First-principles data

Calculations on Na2BeSiSe4 in I-4 with r2SCAN yield a computed least direct gap of 3.35 eV.
Calculations on TiTa2N3 in P-62m with PBEsol yield a formation energy of -1.41 eV/atom.
Calculations on tetragonal KIn6As5Te2 in P-4m2 with HSE06 yield a computed least direct gap of 0.58 eV and a computed band gap with spin-orbit coupling of 0.48 eV.
Calculations on hexagonal Ta2NbB6 in P6/mmm with PBEsol yield a shear modulus of 216 GPa and a Young's modulus of 527 GPa.
With r2SCAN+rVV10, we obtain for Rh2PtBi2Sb in P63/mmc a bulk modulus of 136 GPa.
With HSE06+D3, we obtain for orthorhombic InSbO2S in Pnma a computed band gap of 1.87 eV.
Calculations on triclinic (C3AsN3F8)3(C3AsN3IF7) in P1 with rev-vdW-DF2 yield a formation energy of -1.20 eV/atom.
With r2SCAN, we obtain for the (221) facet of L12 TiAl3 in Pm-3m a work function of 4.25 eV.
With r2SCAN, we obtain for tetragonal HgInAlS4 in I-4 a net magnetic moment of 0.00 μB/atom.
With r2SCAN, we obtain for orthorhombic Na2AgSb in Cmcm a computed least direct gap of 1.01 eV.
Calculations on the (011) facet of triclinic Rb2MgZn2Si2H10 in P-1 with r2SCAN yield a surface energy of 0.25 J/m2.
Calculations on B2 CoAl with r2SCAN yield a net magnetic moment of 0.00 μB/atom.
Calculations on HfTiO4 in R3 with HSE06 yield a computed band gap of 4.25 eV. As measured, HfTiO4 (orthorhombic, Pbcn) has an optical gap of 3.42 eV (nanostructure, nanocrystalline sputtered film, allowed indirect transition, optical transmission).
With r2SCAN+rVV10, we obtain for the (110) facet of orthorhombic Pd8Au7In3 in Cmmm a work function of 4.61 eV.
Calculations on B-V2O5 in C2/c (element: O) with r2SCAN+U yield an energy of a vacancy of O in a face of 1.66 eV.
With r2SCAN, we obtain for Tm2YCo in Pnma (remark: 4f moments left out; the magnetic order is undecided) a net magnetic moment of 0.00 μB/atom.